DFT (PBEsol) run on Ba3BiO (space group Pm-3m), +2% biaxial strain in the (111) plane finished: volume = 32 Å³/atom
rev-vdW-DF2 run on Br6CaSr2 (space group C2/m), -1.5% [001] uniaxial strain finished: volume = 34 Å³/atom
r2SCAN meta-GGA run on AgAuMg2S4 (space group Cmmm) finished: energy of formation = -0.8 eV/atom
LAK run on Al5Co2Ir2Rh (space group P4/mmm) finished: net moment = 0.1 μB/atom